compound & case & method & remark & result \\
\hline
*Rh(CH$_{2}$CHCH$_{2}$)$_{2}$ → *Rh(CH$_{2}$CHCH$_{2}$)(CH$_{2}$CHCH) + *H over Rh(211) & - & rev-vdW-DF2 & - & length of the breaking C-H bond in the transition state 1.63 Å; modulus of the imaginary harmonic frequency of the transition structure on a rigid slab 768 1/cm; Bader charge on the adsorbate in the transition state (net) -0.20 e; ZPE(TS) − ZPE(reactant state) -0.12 eV \\
Ta at the coincidence interface of Ru(0001) with Ta-terminated WC-type TaN(0001) & 1.01 nm² of interface per solute atom, surface cell ratio 16:13, relative rotation 13.9°, residual TaN strain 2.2% / 2.2% & DFT-PBEsol & not checked against measurements; an idealized interface, with no sites tried inside the TaN & segregation energy at the most stable site, relative to a substitutional site in bulk Ru (negative = favorable segregation) -0.21 eV \\
clean ruthenium (0001) surface & reaction acetone → C3H5O* + H* (by C-H scission), 1.01 nm² periodic slab, gas held at 10 Pa & transition-state theory on optB88-vdW//r2SCAN+rVV10 & r2SCAN+rVV10 missed its lab check on sticking probabilities & activation energy of the reaction from the adsorbed state, from the local Arrhenius slope at 250 °C 0.40 eV; log10 k$_{fwd}$ (k$_{fwd}$ in s⁻¹, adsorbed reactant) at 250 °C 9.1; log10(k_−1/s⁻¹) for the reverse step at 250 °C 3.9; base-10 logarithm of the reactive sticking coefficient, 250 °C -0.2 \\
MoO(C$_{6}$H$_{6}$)* dissociation into MoO* and C$_{6}$H$_{6}$* on Mo(110) & - & rev-vdW-DF2 & this method puts whole depositions too far uphill & reaction energy E$_{rxn}$, non-interacting separate adsorbates 0.31 eV \\